Simulation summary

DFT (r2SCAN) run on Ba1 Fe1 O6 Os1 in No. 149, neutral vacancy on the O sublattice, 27 atoms per supercell (remark: doubtful: the cells may be in different spin or electronic states, so their differences needn't come from the stated change) finished: density of electronic states g(E) within roughly 0.4 eV on either side of the Fermi level = 0.270 states/eV per atom, spin polarization near the Fermi level = -25.08 %, total magnetic moment per cell = 12 μB
PET-OMat-S (machine-learned potential) run on Hf1 Sc1 Zr6 in No. 187, W substituting for Zr (site 1 of 2), 1/18 substitution finished: substitution energy = 1.28 eV
hybrid DFT (HSE06) run on Ni1 Si1 Zr1 in No. 129, (001) facet, t_film = 19.0 Å finished: density of electronic states g(E) within roughly 0.2 eV on either side of the Fermi level = 0.311 states/eV per atom
AM05 run on Cu1 Rh4 Zr5 in No. 123 (remark: doubtful: it includes the strain energy of another functional's geometry) finished: enthalpy of formation = -0.63 eV/atom